DFT results

formula & space group & system & theory & remark & net magnetic moment of the simulation cell (spin only) [Bohr magnetons] & largest on-site spin moment [Bohr magnetons] \\
\hline
Ga3 Ge2 O14 Sr3 Ta1 & No. 150 & substitutional Fe on the Ge site (Fe$_\text{Ge}$), substituted fraction x = 1/4 & DFT-PBEsol & - & 4 & 2.763 \\
Ca1 I2 & No. 166 & neutral Ca vacancy (V$_\text{Ca}$), cell size N$_{atoms}$ = 36 & r2SCAN+D3(BJ) & - & 2 & 0.258 \\
As3 Cs1 Mg2 Zn2 & No. 115 & neutral As antisite on the Mg site (As$_\text{Mg}$), cell size N$_{atoms}$ = 32 & r2SCAN+D3(BJ) & - & 0.937 & 0.267 \\
F7 Na2 Ni1 V1 & No. 74 & neutral vanadium antisite on the Ni site, cell size N$_{atoms}$ = 44 & DFT-PBEsol & not the ground state; doubtful: the moment doesn't fit the electron count, so bands are partly filled on this k-mesh & 16.81 & 1.799 \\